First-principles data

Cd2AgPt3 (space group P4/mmm, no. 123), with the lattice vectors of Pt3AgZn2 by optB88-vdW → DOS near E_F (about ±0.2 eV) 0.286 states/eV per atom
CoRu2Sb (space group Fm-3m), +1% biaxial strain in the (111) plane by rVV10 → DOS near E_F (about ±0.2 eV) 1.081 states/eV per atom, mean carrier speed at the Fermi energy 2.111 10⁵ m/s, DOS spin polarization near E_F -21.79 %, largest local magnetic moment (spin contribution) 1.793 μB, magnetocrystalline anisotropy K per atom (K > 0 for an easy axis) -0.025 meV per atom, magnetocrystalline anisotropy energy per unit volume (positive values favor an easy axis) -0.267 MJ/m³
Co4LuNaO8 (space group F-43m, no. 216) by rSCAN (remark: doubtful: it includes the strain energy of another functional's geometry) → E_form -1.77 eV/atom
V2Lu (space group P6/mmm, no. 191), with the lattice vectors of UV2 by hybrid DFT (HSE06) → DOS near E_F (about ±0.2 eV) 0.799 states/eV per atom, mean carrier speed at the Fermi energy 2.695 10⁵ m/s
Hg4CdMg2Te7 (space group R3m, no. 160) by DFT (r2SCAN) → calculated E_gap 0.20 eV
Ba3PSb (space group Pmmn, no. 59) by DFT (r2SCAN) → E_form -1.27 eV/atom
Ca5BaO6 (space group C2/m, no. 12), (001) biaxial strain, ε = +3% by DFT (r2SCAN) → volume per atom 15.7 Å³ per atom
Ni3Sn-type InTi3, (0001) biaxial strain, ε_∥ = +1%, ε_⊥ = 0 by SOGGA11 → DOS near E_F (about ±0.2 eV) 1.084 states/eV per atom, strain energy 1.594 meV per atom, average in-plane stress (tensile positive) 2.189 GPa